Computed values

crystal, symmetry, case, theory, remark, structural relaxation energy of the q = +1 state from the atomic positions of the q = 0 state [eV], "Huang–Rhys factor in charge state +1, starting from the geometry of charge state 0", "effective phonon energy ħΩ in charge state +1, along the +1/0 configuration coordinate [meV]", structural relaxation energy of the q = 0 state from the atomic positions of the q = +1 state [eV], "Huang–Rhys factor in charge state 0, starting from the geometry of charge state +1", "effective phonon energy ħΩ in charge state 0, along the +1/0 configuration coordinate [meV]"
monoclinic InGaZnO4, #10, "zinc vacancy, ordered cation arrangement, net magnetization 1 μB (q = +1), 0 μB (q = 0)", HISS, one charge is never the lowest (negative U); such values missed their lab check, 1.56, 43, 33, 1.73, 44, 36